First-principles data

According to ωB97M-V//ωB97X-D3(BJ), gaseous AlH3(PH3) (name: trihydrido(phosphine)aluminium) has a P 3p contribution to the orbital occupied by the extra electron in the fragmented anion of 66 %, a H 1s contribution to the orbital occupied by the extra electron in the fragmented anion of 19 %, an Al 3p contribution to the orbital occupied by the extra electron in the fragmented anion of 11 % and a ⟨r²⟩^(1/2) of the extra electron's orbital in the dissociated anion of 2.1 Å.